Computed values

| formula | symmetry | theory | remark | energy of mixing ΔE_mix (reference states: Ag8Al and Au8Al, both in space group I4/mmm) [meV atom⁻¹] |
|---|---|---|---|---|
| Ag2Au6Al | Immm | EAM (force field) | doubtful: the cell and its end members may not have kept one structure | -5.853 |